According to DFT (r2SCAN), Al8 Co4 Ir1 Ni2 Pt1 [Fmm2] (cell parameters taken from Ru4IrPtNi2Al8) has a reflectance at 589 nm of 43.73 %, an index of refraction n for 589 nm light of 2.328, an extinction coefficient k at 589 nm of 2.339, an index of refraction n for 193 nm light of 2.029 and an extinction coefficient k at 193 nm of 2.293.

At the hybrid DFT (HSE06) level, Ag1 Al1 In1 Li1 S4 [I-4] (shear strain of +1.5% between the [001] and [100] directions) shows a theoretical direct band gap of 3.073 eV, a strain-induced change in total energy of 0.456 meV/atom and a τ of 0.440 GPa.

At the PET-OMAD-S (machine-learned potential) level, ordered YAl0.5In0.5N2 [Cmmm] shows a formation energy from the elements of -1.02 eV atom⁻¹.

At the DFT (PBEsol) level, Nb2Si3C5 [I-4m2] (-1.2% biaxial strain in the (001) plane) shows a density of states N(E) averaged over approximately EF ± 0.2 eV of 0.259 states/eV per atom, a strain-induced change in total energy of 3.675 meV/atom and an average in-plane stress (σxx + σyy)/2 (tensile > 0) of -4.118 GPa.

At the PET-OMAD-S (machine-learned potential) level, Ga1 Si1 Zr4 [I422] (at 3 GPa) shows a volume of 18.8 Å^3/atom.

At the SevenNet-l3i5 (machine-learned potential) level, Br2 I1 In1 [P6_3/mmc] (remark: doubtful: it relaxed to a cell whose proportions differ from the given one's by over 8%; without LO-TO splitting) shows a highest-frequency Γ mode without LO–TO splitting of 160 cm^-1.

At the DFT (r2SCAN) level, H6 Rb2 Si1 [Fm-3m] shows a hole effective mass (harmonic mean over directions) of 1.461 m0, a Hill shear modulus of 10.72 GPa, a VRH Young's modulus of 27.14 GPa, an elastic stiffness constant C11 of 32.55 GPa and an elastic stiffness constant C12 of 12.72 GPa.

According to DFT (r2SCAN), Co1 Pt1 Rh1 Ta1 [Pmmm] (uniaxially strained by +1% along [001]) has a theoretical Eg of 0.00 eV.

At the rev-vdW-DF2 level, ordered In0.5Ga0.5S0.25Se0.75 [Pm] ((001) plane strained biaxially by -3.6%) shows a hole effective mass (harmonic mean over directions) of 0.291 m0, a strain-induced change in total energy of 20.87 meV/atom and an average in-plane stress (σxx + σyy)/2 (tensile > 0) of -3.647 GPa.

At the DFT (LDA) level, As3 Cs1 Hg1 O6 [R3] shows a theoretical Eg of 1.45 eV.

At the hybrid DFT (HSE06) level, Cd3BeSeTe3 [P3m1] shows a theoretical direct band gap of 1.432 eV and a hole effective mass (harmonic mean over directions) of 0.322 m0.

At the HSE06+D3(BJ) level, C10H10Cl4N2Pt [C2/m] (remark: doubtful) shows a hole effective mass (harmonic mean over directions) of 5.034 m0.